When Lu on Hf's site next to Zr on Hf's site in monoclinic HfO2 (space group P21/c) (charge +1, spin 1, about C1 symmetry, nucleus: O with 2 Hf at 2.04 to 2.09 Å and 1 Lu at 2.13 Å, 2.84 Å from the atom with the most spin) is calculated with r²SCAN on HSE06 geometries (remark: in a test radical the isotropic part was over 25% off the all-electron value), the ¹⁷O isotropic hyperfine coupling constant is -7.22 MHz and the ¹⁷O dipolar hyperfine coupling T (A∥ = a_iso + 2T) is -4.15 MHz.

When substitutional Ni on the Zr site (Ni_Zr) in monoclinic ZrO2 (charge -2, spin 1, about C1 symmetry, nucleus: O with 3 Zr at 2.11 to 2.21 Å and 1 Ni at 2.21 Å, 2.21 Å from the atom with the most spin) is calculated with HSE06, the ¹⁷O isotropic hyperfine coupling constant is -15.1 MHz, the ¹⁷O dipolar hyperfine coupling T (A∥ = a_iso + 2T) is -2.95 MHz, the electric quadrupole interaction constant eQV_zz/h of O-17 is -1.22 MHz, the electric field gradient asymmetry parameter is 0.34, the atomic spin population (Voronoi partitioning) is 0.027 electrons and the atomic s spin population ρ_s (PAW sphere) is 0.003 electrons.

We ran HSE06 on the Ga-Ga pair (Ga_Al–Ga_Al) in α-Al2O3 (charge +1, spin 1/2, about C1 symmetry, nucleus: O with 3 Al at 1.85 to 2.01 Å and 1 Ga at 1.89 Å, 2.89 Å from the atom with the most spin) and found that its ¹⁷O isotropic hyperfine coupling constant is -0.46 MHz, its ¹⁷O dipolar hyperfine coupling T (A∥ = a_iso + 2T) is -4.20 MHz, its electric quadrupole interaction constant eQV_zz/h of O-17 is -3.04 MHz, its electric field gradient asymmetry parameter is 0.88, its atomic spin population (Voronoi partitioning) is 0.021 electrons and its p-orbital spin population in the atom's PAW sphere is 0.020 electrons.